Calculated properties

At the Boltzmann equation in PET-OMat, on a structure that the potential relaxed and DFT didn't level, rhombohedral ZnMnF₆ (space group R-3) (temperature: 300) shows an off-diagonal fraction κOD/κL at 300 K (phonon Boltzmann transport, MLFF) of 6.87 %, a fraction of the scattering of heat-carrying phonons arising from four-phonon (4ph) processes at 300 K in a Boltzmann transport calculation with a machine learning interatomic potential (MLIP) of 12.8 %, a Λ at κ_cum/κL = 0.5 (MLP-based phonon BTE, 300 K) of 18.2 nm, a κph(300 K) along a from Boltzmann transport with a machine-learned force field of 3.56 W m-1 K-1, a bb component of the lattice thermal conductivity tensor at 300 K (BTE with MLIP force constants) of 3.56 W m-1 K-1 and a c-axis phonon thermal conductivity κph at T = 300 K (Boltzmann transport equation, MLFF) of 4.99 W m-1 K-1.

According to Boltzmann equation in PET-MAD, on a structure that the potential relaxed and DFT didn't, rhombohedral KLaTe₂ (space group R-3m) (temperature: 300) has an off-diagonal fraction κOD/κL at 300 K (phonon Boltzmann transport, MLFF) of 2.88 %, a fraction of the scattering of heat-carrying phonons arising from four-phonon (4ph) processes at 300 K in a Boltzmann transport calculation with a machine learning interatomic potential (MLIP) of 15.7 %, a Λ at κ_cum/κL = 0.5 (MLP-based phonon BTE, 300 K) of 19.4 nm, a κph(300 K) along a from Boltzmann transport with a machine-learned force field of 2.87 W m-1 K-1, a bb component of the lattice thermal conductivity tensor at 300 K (BTE with MLIP force constants) of 2.87 W m-1 K-1 and a c-axis phonon thermal conductivity κph at T = 300 K (Boltzmann transport equation, MLFF) of 1.41 W m-1 K-1.

According to Boltzmann equation in PET-MAD, on a structure that the potential relaxed and DFT didn't, monoclinic TiSn₃O₈ (space group C2/m) (temperature: 300) has an off-diagonal fraction κOD/κL at 300 K (phonon Boltzmann transport, MLFF) of 2.00 %, a fraction of the scattering of heat-carrying phonons arising from four-phonon (4ph) processes at 300 K in a Boltzmann transport calculation with a machine learning interatomic potential (MLIP) of 4.0 %, a Λ at κ_cum/κL = 0.5 (MLP-based phonon BTE, 300 K) of 58.6 nm, a κph(300 K) along a from Boltzmann transport with a machine-learned force field of 18.50 W m-1 K-1, a bb component of the lattice thermal conductivity tensor at 300 K (BTE with MLIP force constants) of 24.54 W m-1 K-1 and a c-axis phonon thermal conductivity κph at T = 300 K (Boltzmann transport equation, MLFF) of 18.03 W m-1 K-1.

At the Boltzmann equation in PET-MAD, on a structure that the potential relaxed and DFT didn't level, MgWN2 (space group P63/mmc) (temperature: 300) shows an off-diagonal fraction κOD/κL at 300 K (phonon Boltzmann transport, MLFF) of 0.23 %, a fraction of the scattering of heat-carrying phonons arising from four-phonon (4ph) processes at 300 K in a Boltzmann transport calculation with a machine learning interatomic potential (MLIP) of 4.0 %, a Λ at κ_cum/κL = 0.5 (MLP-based phonon BTE, 300 K) of 106.8 nm, a κph(300 K) along a from Boltzmann transport with a machine-learned force field of 85.10 W m-1 K-1, a bb component of the lattice thermal conductivity tensor at 300 K (BTE with MLIP force constants) of 85.10 W m-1 K-1 and a c-axis phonon thermal conductivity κph at T = 300 K (Boltzmann transport equation, MLFF) of 33.71 W m-1 K-1.

According to Boltzmann equation in PET-MAD, on a structure that the potential relaxed and DFT didn't, ThZr5Ge2O16 (space group P2) (temperature: 300) has an off-diagonal fraction κOD/κL at 300 K (phonon Boltzmann transport, MLFF) of 27.82 %, a fraction of the scattering of heat-carrying phonons arising from four-phonon (4ph) processes at 300 K in a Boltzmann transport calculation with a machine learning interatomic potential (MLIP) of 7.2 %, a Λ at κ_cum/κL = 0.5 (MLP-based phonon BTE, 300 K) of 4.4 nm, a κph(300 K) along a from Boltzmann transport with a machine-learned force field of 3.01 W m-1 K-1, a bb component of the lattice thermal conductivity tensor at 300 K (BTE with MLIP force constants) of 2.61 W m-1 K-1 and a c-axis phonon thermal conductivity κph at T = 300 K (Boltzmann transport equation, MLFF) of 1.45 W m-1 K-1.

At the Boltzmann equation in PET-MAD, on a structure that the potential relaxed and DFT didn't level, orthorhombic CsNaCaI₄ (space group Pnma) (temperature: 300) shows an off-diagonal fraction κOD/κL at 300 K (phonon Boltzmann transport, MLFF) of 28.00 %, a fraction of the scattering of heat-carrying phonons arising from four-phonon (4ph) processes at 300 K in a Boltzmann transport calculation with a machine learning interatomic potential (MLIP) of 15.0 %, a Λ at κ_cum/κL = 0.5 (MLP-based phonon BTE, 300 K) of 5.2 nm, a κph(300 K) along a from Boltzmann transport with a machine-learned force field of 0.27 W m-1 K-1, a bb component of the lattice thermal conductivity tensor at 300 K (BTE with MLIP force constants) of 0.61 W m-1 K-1 and a c-axis phonon thermal conductivity κph at T = 300 K (Boltzmann transport equation, MLFF) of 0.22 W m-1 K-1.

According to Boltzmann equation in PET-MAD, on a structure that the potential relaxed and DFT didn't, tetragonal BeSnP₂ (space group P-4m2) (temperature: 300) has an off-diagonal fraction κOD/κL at 300 K (phonon Boltzmann transport, MLFF) of 0.13 %, a fraction of the scattering of heat-carrying phonons arising from four-phonon (4ph) processes at 300 K in a Boltzmann transport calculation with a machine learning interatomic potential (MLIP) of 6.7 %, a Λ at κ_cum/κL = 0.5 (MLP-based phonon BTE, 300 K) of 189.8 nm, a κph(300 K) along a from Boltzmann transport with a machine-learned force field of 51.08 W m-1 K-1, a bb component of the lattice thermal conductivity tensor at 300 K (BTE with MLIP force constants) of 51.08 W m-1 K-1 and a c-axis phonon thermal conductivity κph at T = 300 K (Boltzmann transport equation, MLFF) of 29.96 W m-1 K-1.

According to Boltzmann equation in PET-MAD, on a structure that the potential relaxed and DFT didn't, AlSbO4 (space group Cmmm) (temperature: 300) has an off-diagonal fraction κOD/κL at 300 K (phonon Boltzmann transport, MLFF) of 0.61 %, a fraction of the scattering of heat-carrying phonons arising from four-phonon (4ph) processes at 300 K in a Boltzmann transport calculation with a machine learning interatomic potential (MLIP) of 2.7 %, a Λ at κ_cum/κL = 0.5 (MLP-based phonon BTE, 300 K) of 70.4 nm, a κph(300 K) along a from Boltzmann transport with a machine-learned force field of 44.15 W m-1 K-1, a bb component of the lattice thermal conductivity tensor at 300 K (BTE with MLIP force constants) of 27.07 W m-1 K-1 and a c-axis phonon thermal conductivity κph at T = 300 K (Boltzmann transport equation, MLFF) of 54.26 W m-1 K-1.

According to Boltzmann equation in PET-MAD, on a structure that the potential relaxed and DFT didn't, trigonal BiGeAsO₆ (space group P312) (temperature: 300) has an off-diagonal fraction κOD/κL at 300 K (phonon Boltzmann transport, MLFF) of 5.17 %, a fraction of the scattering of heat-carrying phonons arising from four-phonon (4ph) processes at 300 K in a Boltzmann transport calculation with a machine learning interatomic potential (MLIP) of 7.8 %, a Λ at κ_cum/κL = 0.5 (MLP-based phonon BTE, 300 K) of 10.6 nm, a κph(300 K) along a from Boltzmann transport with a machine-learned force field of 7.67 W m-1 K-1, a bb component of the lattice thermal conductivity tensor at 300 K (BTE with MLIP force constants) of 7.67 W m-1 K-1 and a c-axis phonon thermal conductivity κph at T = 300 K (Boltzmann transport equation, MLFF) of 5.40 W m-1 K-1.

According to Boltzmann equation in PET-OMat, on a structure that the potential relaxed and DFT didn't, orthorhombic NiPt₃O₄ (space group Fmmm) (temperature: 300) has an off-diagonal fraction κOD/κL at 300 K (phonon Boltzmann transport, MLFF) of 0.21 %, a fraction of the scattering of heat-carrying phonons arising from four-phonon (4ph) processes at 300 K in a Boltzmann transport calculation with a machine learning interatomic potential (MLIP) of 13.3 %, a Λ at κ_cum/κL = 0.5 (MLP-based phonon BTE, 300 K) of 150.3 nm, a κph(300 K) along a from Boltzmann transport with a machine-learned force field of 42.39 W m-1 K-1, a bb component of the lattice thermal conductivity tensor at 300 K (BTE with MLIP force constants) of 78.21 W m-1 K-1 and a c-axis phonon thermal conductivity κph at T = 300 K (Boltzmann transport equation, MLFF) of 51.03 W m-1 K-1.

At the Boltzmann equation in PET-MAD, on a structure that the potential relaxed and DFT didn't level, tetragonal ZnBe₃Te₄ (space group I-42m) (temperature: 300) shows an off-diagonal fraction κOD/κL at 300 K (phonon Boltzmann transport, MLFF) of 0.31 %, a fraction of the scattering of heat-carrying phonons arising from four-phonon (4ph) processes at 300 K in a Boltzmann transport calculation with a machine learning interatomic potential (MLIP) of 7.5 %, a Λ at κ_cum/κL = 0.5 (MLP-based phonon BTE, 300 K) of 210.9 nm, a κph(300 K) along a from Boltzmann transport with a machine-learned force field of 23.92 W m-1 K-1, a bb component of the lattice thermal conductivity tensor at 300 K (BTE with MLIP force constants) of 23.92 W m-1 K-1 and a c-axis phonon thermal conductivity κph at T = 300 K (Boltzmann transport equation, MLFF) of 20.94 W m-1 K-1.

According to Boltzmann equation in PET-MAD, on a structure that the potential relaxed and DFT didn't, alpha-aluminum fluoride (temperature: 300, grain: 20) has an off-diagonal fraction κOD/κL at 300 K (phonon Boltzmann transport, MLFF) of 2.92 %, a fraction of the scattering of heat-carrying phonons arising from four-phonon (4ph) processes at 300 K in a Boltzmann transport calculation with a machine learning interatomic potential (MLIP) of 7.4 %, a Λ at κ_cum/κL = 0.5 (MLP-based phonon BTE, 300 K) of 12.0 nm, a κph(300 K) along a from Boltzmann transport with a machine-learned force field of 17.26 W m-1 K-1, a bb component of the lattice thermal conductivity tensor at 300 K (BTE with MLIP force constants) of 17.26 W m-1 K-1 and a c-axis phonon thermal conductivity κph at T = 300 K (Boltzmann transport equation, MLFF) of 24.13 W m-1 K-1. Measurements on AlF3 (phase not stated) find a thermal conductivity of 0.31 W/(m K) (cross-plane, 0.194-0.544 um film on sapphire).

According to Boltzmann equation in PET-OMat, on a structure that the potential relaxed and DFT didn't, monoclinic Ga₂SnV₂O₈ (space group C2/m) (temperature: 300) has an off-diagonal fraction κOD/κL at 300 K (phonon Boltzmann transport, MLFF) of 1.91 %, a fraction of the scattering of heat-carrying phonons arising from four-phonon (4ph) processes at 300 K in a Boltzmann transport calculation with a machine learning interatomic potential (MLIP) of 4.8 %, a Λ at κ_cum/κL = 0.5 (MLP-based phonon BTE, 300 K) of 50.2 nm, a κph(300 K) along a from Boltzmann transport with a machine-learned force field of 9.60 W m-1 K-1, a bb component of the lattice thermal conductivity tensor at 300 K (BTE with MLIP force constants) of 27.37 W m-1 K-1 and a c-axis phonon thermal conductivity κph at T = 300 K (Boltzmann transport equation, MLFF) of 11.65 W m-1 K-1.

According to Boltzmann equation in PET-MAD, on a structure that the potential relaxed and DFT didn't, CuCdBeGaTe4 (space group I-4) (temperature: 300) has an off-diagonal fraction κOD/κL at 300 K (phonon Boltzmann transport, MLFF) of 0.62 %, a fraction of the scattering of heat-carrying phonons arising from four-phonon (4ph) processes at 300 K in a Boltzmann transport calculation with a machine learning interatomic potential (MLIP) of 13.2 %, a Λ at κ_cum/κL = 0.5 (MLP-based phonon BTE, 300 K) of 192.3 nm, a κph(300 K) along a from Boltzmann transport with a machine-learned force field of 7.62 W m-1 K-1, a bb component of the lattice thermal conductivity tensor at 300 K (BTE with MLIP force constants) of 7.62 W m-1 K-1 and a c-axis phonon thermal conductivity κph at T = 300 K (Boltzmann transport equation, MLFF) of 6.76 W m-1 K-1.

At the Boltzmann equation in PET-MAD, on a structure that the potential relaxed and DFT didn't level, monoclinic AcTeS (space group P2₁/c) (temperature: 300) shows an off-diagonal fraction κOD/κL at 300 K (phonon Boltzmann transport, MLFF) of 9.04 %, a fraction of the scattering of heat-carrying phonons arising from four-phonon (4ph) processes at 300 K in a Boltzmann transport calculation with a machine learning interatomic potential (MLIP) of 7.8 %, a Λ at κ_cum/κL = 0.5 (MLP-based phonon BTE, 300 K) of 9.7 nm, a κph(300 K) along a from Boltzmann transport with a machine-learned force field of 1.45 W m-1 K-1, a bb component of the lattice thermal conductivity tensor at 300 K (BTE with MLIP force constants) of 2.06 W m-1 K-1 and a c-axis phonon thermal conductivity κph at T = 300 K (Boltzmann transport equation, MLFF) of 1.74 W m-1 K-1.

At the Boltzmann equation in PET-MAD, on a structure that the potential relaxed and DFT didn't level, Rb2Pd3Te4 (space group Fmmm) (temperature: 300) shows an off-diagonal fraction κOD/κL at 300 K (phonon Boltzmann transport, MLFF) of 16.00 %, a fraction of the scattering of heat-carrying phonons arising from four-phonon (4ph) processes at 300 K in a Boltzmann transport calculation with a machine learning interatomic potential (MLIP) of 18.0 %, a Λ at κ_cum/κL = 0.5 (MLP-based phonon BTE, 300 K) of 7.6 nm, a κph(300 K) along a from Boltzmann transport with a machine-learned force field of 0.54 W m-1 K-1, a bb component of the lattice thermal conductivity tensor at 300 K (BTE with MLIP force constants) of 0.51 W m-1 K-1 and a c-axis phonon thermal conductivity κph at T = 300 K (Boltzmann transport equation, MLFF) of 0.20 W m-1 K-1.